Task: estimate the rev-vdW-DF2 result for the band of the O-H stretch of weakly hydrogen-bonded OH bonded to two Hf (the lower in wavenumber of 2 such; one mode per cell) at the reacting site before the step O-HfCl3* + H2O → O-HfCl2(OH)* + HCl (earlier: HfCl4 binds at O-H and loses Cl as HCl) on amorphous HfO2 surface carrying 6.7 × 10¹⁴ OH/cm² (slab model with a cell area of 1.2 nm²) (remark: not checked against measurements; one small patch, and a learned potential made the glass).
Answer: IIR per cell (E ⊥ surface) 89 km/mol

Q: What does HSE06 give for zinc in an interstitial position (Zn_{i}) in zircon-type ZrSiO4 (atoms exchanged with reservoirs of the pure elements) (remark: a lower state may be missing; not checked against measurements)?
A: The formation energy (EF = Eg/2) is 2.28 eV, the favored charge state for the Fermi level at the gap center is 2 e, the E_f(q = +2, EF = E_VBM) is -4.18 eV, the E_f(q = +1, EF = E_VBM) is 0.91 eV and the E_f(q = 0, EF = E_VBM) is 6.28 eV.

Task: estimate the r2SCAN result for a Ga atom (bonded to 4 O at 1.82 to 1.86 Å) (the 3rd highest in coupling of 3 such) in amorphous multicomponent oxide with In, Ga and Zn cations in a mole ratio of 1:4:1 (pristine, quenched model 3) (remark: such values missed their lab check; a learned potential made the glass).
Answer: C_Q (e²qQ/h) of ⁷¹Ga -7.7 MHz and asymmetry parameter η of the electric field gradient tensor 0.33

Task: estimate the HSE06 at r2SCAN's lattice result for F on C's site in C in Fd-3m (charge -1, C3v symmetry, atom: the defect's F, with 1 C as neighbours).
Answer: Einstein frequency along the stiffest axis (all other atoms fixed) 865 cm-1

Task: estimate the rev-vdW-DF2 result for the band of the antisymmetric Si-O stretch of O bonded to two Si (one mode per cell) at the reacting site before the step O-SiMe3* + MgCp2 → O-Mg(C5H5)* + Si(C5H5)Me3 (earlier: SiMe3(NMe2) binds at O-H and loses NMe2 as HNMe2) on α-cristobalite SiO2(101) with 4.9 single silanols per nm² (1.6 nm² cell) (remark: not checked against measurements).
Answer: IIR per cell (E ⊥ surface) 310 km/mol

Task: estimate the LDA result for tin-doped Hf0.5Zr0.5O2 in the polar Pca2_1 phase, Sn on 6.25% of cation sites (uniform cation-plane-crossing switching path through Pbcm (oxygen crosses), (001) film, ε_biax = +2%, one quasirandom Hf15Zr15Sn2O64 cell) (remark: not checked against measurements).
Answer: activation barrier for ferroelectric switching 145.2 meV per formula unit, energy difference between the reversed and initial states at fixed dopant positions 0.7 meV per formula unit and Ps = ΔP/2 along the c axis 70.7 μC/cm²

Q: What does ωB97X-D3(BJ) give for an intermediate in the gas-phase ligand-exchange reaction TiHBr3 + BH3 → TiH2Br2 + BH2Br (2S+1 = 1, both reactant-side and product-side bonds present)?
A: The relative entropy at 298 K and 1 bar (vs. separated reactants) is -152.9 J/(mol K), the Ti–B bond length (additional bond between the reactants) is 2.22 Å, the MBO(Ti–B) for the additional bond between reactants 1 and 2 is 0.47, the Ti–H bond length (additional bond between the reactants) is 1.98 Å, the MBO(Ti–H) for the additional bond between reactants 1 and 2 is 0.24 and the sum of Hirshfeld charges on the atoms of the first reactant is 0.08 e.

Task: estimate the HISS result for interstitial O in beta-Ga2O3 in C2/m (net spin 0 μB at charge 0 and 1 μB at charge -1, in a metastable form at charge 0) (remark: a lower electronic state was found; one charge is never the lowest (negative U); such values missed their lab check).
Answer: energy released on relaxing charge state 0 from the equilibrium geometry of charge state -1 to its own 3.35 eV

Task: estimate the r2SCAN on rescaled PBEsol geometries result for cleavage through a sheet of interstitial He in the (0001) plane of Co in P63/mmc (4.78 He per nm² or 1 per 4 primitive cells of the plane, neutral cell, cut between atomic planes 1.98 Å apart) (remark: not checked against measurements).
Answer: segregation energy per He atom from the bulk to the relaxed fracture surface (negative for an embrittler) -4.76 eV, relative shift of the relaxed separation work from the pure-crystal value -82.5 % and energy per unit cross-sectional area to cleave into two relaxed surfaces 0.769 J/m^2

Q: What does r2SCAN give for an O atom (bonded to 2 In and 2 Zn; 3.60 Å from the defect) at an O vacancy holding one H (charge -1; as H on metal; the missing O was bonded to 3 In and 1 Zn; nearest metals In at 2.1 Å, In at 2.1 Å, In at 2.4 Å, Zn at 2.4 Å and Zn at 3.0 Å) in glassy InGaZnO4 (remark: not checked against measurements; a learned potential made the glass; it may ionize in a larger cell; metals trap two of the electrons, and in HSE06 such forms are almost never as stable as charge +1; without the cell's charged background, about 0.2 eV higher per unit of positive charge; with the core hole its sign may differ)?
A: The initial-state O 1s core-level binding energy shift relative to the O average in the defect-free film is 0.08 eV and the initial-state O 1s core-level binding energy shift relative to the same atom in the defect-free structure is -0.03 eV.

Q: What does PBEsol on rescaled r2SCAN geometries give for one carbon atom introduced into the amorphous W36Si14N50 structure (in one cell, at the most stable site, with nearby atoms Si 1.82, W 2.19, W 2.20, W 2.31, W 2.45, W 2.71 Å away, without zero-point energy) (remark: not checked against measurements; the glass itself settled at a site, which makes this unsure; a cell of the glass isn't fully settled; a learned potential made the glass)?
A: The E_sol per atom at the most stable site, diamond reference is 0.32 eV.

Q: What does DD-RSH-CAM give for an antimony substitutional on aluminum (SbAl) in normal spinel magnesium aluminate?
A: The nearest-neighbour Sb–O distance, charge state -3 is 2.32 Å, the off-center distance of the Sb dopant, charge state -3 is 0.10 Å, the nearest-neighbour Sb–O distance, charge state -4 is 2.26 Å and the off-center distance of the Sb dopant, charge state -4 is 0.07 Å.

Q: What does HSE06+D3(BJ) give for W_Hf near the a-HfO2/monolayer WS2 interface (at a depth of 2.2 Å in amorphous HfO2 from interface 1, 7-fold coordinated by O) (remark: one site in one model; a metastable level; the defect moves or rebonds away from this site; this method missed its lab check)?
A: The (0/-1) charge transition level above the VBM of monolayer WS2 is 1.96 eV, the adiabatic (0/-1) trap level below the monolayer WS2 conduction band is 0.11 eV, the 0/-1 trap level above the valence band edge of amorphous HfO2 is 3.23 eV and the trap depth below the conduction band of amorphous HfO2, 0/-1 transition is 2.33 eV.

Q: What does PBEsol ΔSCF on HSE06 geometries give for an Al atom (bonded to 3 O at 1.72 to 1.97 Å and 1 Al at 2.57 Å; 2.6 Å from the defect's centre; 0.7 Å into the amorphous Al2O3 from the interface) at an O vacancy with added H (charge -1; 1.4 Å into the amorphous Al2O3 from the interface) in a stack of a-Al2O3/a-SiO2 stack (remark: atoms' shifts narrowly missed their lab check; one small model of the interface; includes a wider rearrangement of the stack; the frozen core made Al's shifts 12% off in test molecules)?
A: The Al 2p BE shift (reference: mean peak position inside the amorphous Al2O3, defect absent) is -0.97 eV, the Al 2p ΔBE (initial-state part, ref. mean BE inside a-Al2O3 without the defect) is -0.61 eV and the Al 2p CLS, screening part (ref. mean line inside defect-free a-Al2O3) is -0.36 eV.

Task: estimate the LAK on r2SCAN geometries result for an O atom (bonded to 2 Ga and 1 Zn; to 2 Ga and 2 Zn without the defect; 1.77 Å from the defect) at interstitial H (charge +1; as a hydroxyl; nearest metals Ga at 2.3 Å, Ga at 2.3 Å, Zn at 2.4 Å, Ga at 2.7 Å and Zn at 3.0 Å) in a-GaZnO (Ga:Zn = 1:1) (remark: such values missed their lab check; a learned potential made the glass; includes a lasting rearrangement of the glass).
Answer: electric quadrupole coupling constant C_Q of the O-17 nucleus 4.23 MHz

Q: What does LAK on r2SCAN geometries give for an O atom (bonded to 2 In and 1 Ga; 3.94 Å from the defect) at interstitial H (charge -1; as a hydroxyl; nearest metals Ga at 2.4 Å, Ga at 2.6 Å, In at 2.7 Å, Ga at 2.9 Å and In at 2.9 Å) in a-InGaO (In:Ga = 1:2) (remark: such values missed their lab check; a learned potential made the glass; metals trap two of the electrons, and in HSE06 such forms are almost never as stable as charge +1; includes a lasting rearrangement of the glass)?
A: The electric quadrupole coupling constant C_Q of the O-17 nucleus is 4.91 MHz.